formula & space group & case & functional & remark & result \\
\hline
peroxo species hosting self-trapped holes (charge state +2) in amorphous In-Ga-Zn-O (cation composition 2:1:1) & - & on atoms within a few Å of an O site at the VBM, initially bonded to Zn (1.90 Å), Ga (1.97 Å) and In (2.05 Å) & HSE06 hybrid DFT & a learned potential made the glass; not checked against measurements, and a related check on crystals missed; a single hole may be bound too weakly; one site in one model & correlation energy U including structural relaxation -0.54 eV \\
gas-phase reaction Co(iPr-amd)2 + H2O → Co(OH)(iPr-amd) + HiPr-amd & - & iPr-amd: N,N'-diisopropylacetamidinato & r2SCAN-D4//PBE0-D3(BJ) & not checked against measurements & ΔH_298K for the reaction 63.5 kJ mol⁻¹ \\
H-terminated Si(111) (one H per top Si atom) with 10.4 H per nm² additionally adsorbed & - & removal of one surface atom as SiH2(g), 1.15 nm² supercell & HSE06//r2SCAN+rVV10 & not checked against measurements; a rebuilt layer, which a real surface needn't reach; an upper bound & ΔE_rem (minimum over sites found, any ligands supplied by the surface) 4.79 eV \\
CuAl2 & I4/mcm & random substitution of aluminum by copper, 9% of Al sites, equivalent to 6.2 per 100 total lattice sites, no thermal vibrations, isotropic average & r2SCAN + Kubo-Greenwood on PBEsol geometries & not checked against measurements & residual electrical resistivity 12.0 μΩ cm; residual resistivity per unit defect concentration 1.9 μΩ cm per % of sites \\
rutile TiO2/HfO2 (100) superlattice & - & repeated bilayer of 2 and 2 cation planes, free of stress, Pc, expressed in the ideal rutile basis & DFT (PBEsol) & not checked against measurements; undoped rutile TiO2 comes out much too soft & mean Ti polar displacement along the a axis 0.000 Å; average polar shift of Ti in the b direction 0.008 Å; average polar displacement of Ti along c 0.224 Å \\
wurtzite-type ZnO with magnesium substituted on 16.7% of the cation sites & - & (0001) film, biaxial strain ε = -3%, one quasi-random cation arrangement in a Zn40Mg8O48 cell & r2SCAN+rVV10 & - & effective coordination number of zinc 4.0; mean interatomic distance from Zn to its bonded neighbors 1.950 Å; effective coordination number of magnesium 4.0; mean interatomic distance from Mg to its bonded neighbors 1.937 Å; effective coordination number of oxygen 4.0; mean interatomic distance from O to its bonded neighbors 1.948 Å \\
gas-phase dissociation SnMeI⁺ → SnI⁺ + CH3 & - & - & ωB97M-V//ωB97X-D3(BJ) & not checked against measurements & dissociation energy at 0 K 1.06 eV \\
adsorbed SiF4 on a dried amorphous SiO2 surface having strained, exposed Si atoms and 1.4 free OH groups per nm² & - & non-dissociative adsorption, θ = 0.69 nm⁻² & r2SCAN+rVV10 & one small patch, and a learned potential made the glass; the surface is metastable, as it has a lower form; at best metastable, as a reacted form is lower in r2SCAN+rVV10 & d_min(Si_ads···O_surf), nonbonded 2.85 Å; largest change in Si–F bond distance upon adsorption 0.012 Å \\
pristine (100) surface of TiN & - & reaction MoCp2H2 → MoH2(C5H5)* + C5H5* (MoCp2H2 = bis(cyclopentadienyl)dihydridomolybdenum) at a full inhibitor layer of aniline (bound by aniline → C6H6N* + ½ H2; 4.5 per nm²), 1.78 nm² supercell, gas pressure 10 Pa & transition-state theory on optB88-vdW//r2SCAN+rVV10 & not checked against measurements; from a constrained structure, not a true saddle; the inhibitors move aside, over an unknown barrier; with estimated vibrations & base-10 logarithm of the reactive sticking coefficient, 250 °C -41.6 \\
Si_Ir in Ir(100) (site depth 3.8 Å) & - & - & RPBE on rescaled rev-vdW-DF2 geometries & the same calculation in rev-vdW-DF2 missed its lab check on pure metals; the real surface reconstructs, unlike this one & substitution energy of Si for Ir relative to bulk Si and bulk Ir -0.20 eV \\
amorphous mixed oxide of indium, gallium and zinc in the atomic proportions 3:1:2 & - & O atom (neighbours In at 2.07 Å (which has 5 O), In at 2.08 Å (4 O), In at 2.19 Å (6 O); 2.3 Å from the defect) at an O vacancy holding one H (charge +1; as H on metal; the missing O was bonded to 2 In and 1 Ga; nearest metals Ga at 1.8 Å, In at 2.2 Å, In at 2.4 Å, Ga at 3.4 Å and Zn at 3.5 Å) & r2SCAN meta-GGA & such values missed their lab check; a learned potential made the glass & ¹⁷O quadrupole coupling C_Q (eQV_zz/h) 5.10 MHz; EFG asymmetry parameter η 0.30 \\
dissociative electron ionisation of isolated Fe(OH) (products: Fe⁺, OH, 2 e⁻) & - & - & PBE0-D3(BJ)//ωB97X-D3(BJ) & not checked against measurements; a ground state's spin is unsure & 0 K thermochemical limit for the reaction 11.17 eV \\
D022 TaNi3 & I4/mmm & relaxed using the r2SCAN functional & LAK + Boltzmann transport with a constant mean free path & not checked against measurements & orbital contribution to the transverse MR ratio (3-axis avg., B·λ = 100 T·nm) 0.13 %; orbital contribution to the transverse MR ratio (3-axis avg., B·λ = 1000 T·nm) 9.5 %; orbital Δρ/ρ (B ∥ I, three-axis average, Bℓ = 100 T nm) 0.14 %; orbital Δρ/ρ (B ∥ I, three-axis average, Bℓ = 1000 T nm) 10 % \\
W in place of one Ni atom 3.8 Å below the Ni-terminated δ-Ni2Si(100) surface & - & axes b < a < c & r2SCAN+rVV10 on rescaled rev-vdW-DF2 geometries & the same calculation in rev-vdW-DF2 missed its lab check on pure metals; the clean slab may be magnetic & W_Ni defect formation energy (μ_W from solid W, μ_Ni from ferromagnetic bulk Ni) 1.98 eV \\
sapphire (Al2O3) & - & vacancy–Si defect pair (V_Al–Si_Al), charge -1, spin 1/2, about C1 symmetry, nucleus: Al with 6 O at 1.83 to 1.97 Å, 1.87 Å from the atom with the most spin & PBEsol on HSE06 geometries & - & aluminum-27 nuclear quadrupole coupling eQV_zz/h -1.91 MHz; spin density integrated over the atom's Voronoi cell -0.004 electrons \\
fragmentation of adsorbed CHNH2 into NH2 and CH adspecies on Al-terminated RuAl(100) & - & - & harmonic transition-state theory on RPBE//rev-vdW-DF2 & - & log10 of the forward rate constant in s⁻¹ at 200 °C 7.7; log10 of the forward rate constant in s⁻¹ at 300 °C 8.8; log10 of the forward rate constant in s⁻¹ at 400 °C 9.5; 300 °C reverse rate constant per site at unit coverages, log10(k/s⁻¹) -0.4 \\
*CHOH → *HCO + *H over Mo(110) & - & - & r2SCAN+rVV10//rev-vdW-DF2 & not checked against measurements & energy of reaction with all species adsorbed separately -1.59 eV \\
gaseous GeH(NH2) & - & name: amidohydridogermanium & ωB97M-V//ωB97X-D3(BJ) & - & energy of the relaxed cation relative to the cation at the neutral geometry -0.36 eV \\
gaseous Mo(EtCp)(CO)2(NO) & - & name: dicarbonyl(ethylcyclopentadienyl)(nitrosyl)molybdenum & B2GP-PLYP-D3(BJ)//ωB97X-D3(BJ) & not checked against measurements; spin-contaminated & EA_adiab 0.24 eV; E(neutral) − E(anion) at the anion's equilibrium geometry 1.02 eV \\
H_i defect in amorphous In-Ga-Zn oxide, cation ratio In:Ga:Zn = 1:1:4 & - & - & r2SCAN meta-GGA & a learned potential made the glass; not checked against measurements; the RPA puts such levels lower in energy; some of its traps are shallow in r2SCAN, and may ionise in a larger cell & standard deviation of the (+1/-1) charge transition level over sites 0.20 eV; standard deviation over sites of the transition level ε(+1/-1), including any exothermic hop at each charge 0.22 eV \\
amorphous Si3N4 with 4.3×10¹⁴ cm⁻² NH2 and 4.3×10¹⁴ cm⁻² NH & - & reaction N-H* + HfCl4 → N-HfCl3* + HCl at a full inhibitor layer of methanesulfonic acid (bound by MeSO3H + NH2* → CH3SO3* + NH3; 3.4 per nm²), surface cell area 1.16 nm² & r2SCAN+rVV10 & not checked against measurements; its edge-sharing tetrahedra may be unusually reactive; one patch of a glass that a learned potential made; the slab has a lower form & ΔE‡ relative to the separated reactants 0.80 eV; activation barrier from the adsorbed state 2.21 eV; shift of the transition-state energy by the inhibitor, inhibited less uninhibited surface, each at its best site 2.09 eV; ΔEr for forming the adsorbed products from the non-interacting reactants -0.33 eV; reaction energy from the separated reactants to the separated products -0.05 eV \\
melt-quenched amorphous InGaZnO4 (quench rate 270 K/ps) & - & O atom (bonded to 2 In and 1 Ga; 3.04 Å from the defect) at interstitial H (charge +1; as a hydroxyl; nearest metals In at 2.6 Å, In at 2.7 Å, In at 2.8 Å, Ga at 2.8 Å and Zn at 2.9 Å) & r2SCAN meta-GGA & not checked against measurements; a learned potential made the glass; includes a lasting rearrangement of the glass; without the cell's charged background, about 0.2 eV higher per unit of positive charge; with the core hole its sign may differ & O 1s binding energy shift without final-state effects, relative to the O average in the defect-free film 0.00 eV; O 1s binding energy shift in the initial-state approximation, relative to the same atom without the defect 0.10 eV \\
ZrN & Fm-3m & free-standing 0.43 nm diameter [110] nanowire, 4 atoms per repeat, as Zr2N2 & r2SCAN meta-GGA & - & fractional coordination loss 1 − ⟨Z⟩/Z_bulk of the ideal cut (neighbors within 2.75 Å) 50 %; fraction of atoms with CN < CN_bulk in the ideal bulk-truncated structure 100 % \\
free-standing (010) slab of polar orthorhombic (Pca21) Hf0.5Zr0.5O2 with 12 cation layers & - & polar axis along c, alternating Hf and Zr planes, clean surfaces & r2SCAN+rVV10 & not checked against measurements & average bond length d_avg in cation layer 1 from the surface (mean of both sides of the slab) 2.080 Å; average bond length d_avg in cation layer 2 from the surface (mean of both sides of the slab) 2.136 Å; average bond length d_avg in cation layer 3 from the surface (mean of both sides of the slab) 2.144 Å; average bond length d_avg in cation layer 4 from the surface (mean of both sides of the slab) 2.139 Å; average bond length d_avg in cation layer 5 from the surface (mean of both sides of the slab) 2.139 Å; average bond length d_avg in cation layer 6 from the surface (mean of both sides of the slab) 2.139 Å \\
clean (111) surface of copper & - & surface Cu atom (bonded to 9 Cu, and to Al of the adsorbate; level with the adsorbate-free surface's top heavy atom; one of 2 alike) beside intact adsorbed AlMe2Cl, areal coverage of 1.14 per square nanometer & RPBE ΔSCF on r2SCAN+rVV10 geometries & its lab check passed, but had no case like this & Cu 2p3/2 core-level binding energy relative to EF (calibrated against one experimental peak) 932.74 eV; Cu 2p3/2 chemical shift referenced to the substrate's own Cu 2p3/2 line -0.07 eV \\
hydroxyl-covered monoclinic HfO2(001) with 7.6 bridged OH groups per nm² & - & band of the Hf-Cl stretch of Cl bonded to two Hf (mixed with the skeletal bend at Hf bonded to Cl and six O; one mode per cell) at the reacting site after the step O-H* + HfCl4 → O-HfCl3* + HCl, 1.1 nm² surface cell & DFT (PBEsol) & not checked against measurements; the product may have lower forms; less sure, as it couples to atoms that were held & IR intensity per cell with the field normal to the surface 0.0 km/mol \\
Ru(C2H5)F4* dissociation into RuF4* and C2H5* on Ru(0001) & - & - & rev-vdW-DF2 & this method puts whole depositions too far uphill & energy of reaction with all species adsorbed separately -0.09 eV \\
CH2* + O* → CH* + OH* on Rh(211) & - & - & harmonic transition-state theory on r2SCAN+rVV10//rev-vdW-DF2 & the same calculation in rev-vdW-DF2 missed its lab check on barriers; the slab's lower magnetic state isn't used & log10(kf/s⁻¹) at 200 °C, per site at unit coverages 4.9; log10(kf/s⁻¹) at 300 °C, per site at unit coverages 6.2; log10(kf/s⁻¹) at 400 °C, per site at unit coverages 7.1; 300 °C reverse rate constant per site at unit coverages, log10(k/s⁻¹) -0.9 \\
CoSi2 & Fm-3m & fluorite-type structure, in tension along [210], other stresses relaxed & RPBE & not checked against measurements; in r2SCAN an instability sets in before the peak & engineering strain corresponding to the ideal tensile strength 32.5 % \\
monoclinic (P21/c) HfO2 with Y on 12.5% of the cation sites and compensating vacancies on 3.12% of the O sites, with the dopants clustered on neighbouring sites & - & Hf28Y4O62 supercell, zero stress & HSE06 hybrid DFT & not checked against measurements & average ion-clamped dielectric constant ε∞ 4.14 \\
W & Im-3m & In on W's site at the 1/2⟨111⟩ edge dislocation, Burgers vector 1/2⟨111⟩, line along ⟨112⟩, glide plane (110), one defect per 7.7 Å of line & r2SCAN on PBEsol geometries & this method missed its lab check & defect–dislocation binding energy, positive for attraction 1.61 eV \\
amorphous In-Ga mixed oxide with a molar In-to-Ga ratio of 1:1 & - & O atom (bonded to 1 In and 2 Ga; 3.71 Å from the defect) at an O vacancy holding two H (charge +2; as one H on metal and a hydroxyl; the missing O was bonded to 1 In and 2 Ga; nearest metals In at 2.0 Å, Ga at 2.2 Å, Ga at 2.2 Å, Ga at 3.2 Å and In at 3.3 Å) & HSE06 on r2SCAN geometries & such values missed their lab check; a learned potential made the glass; the structure isn't a minimum in HSE06 & ¹⁷O quadrupole coupling C_Q (eQV_zz/h) 4.13 MHz \\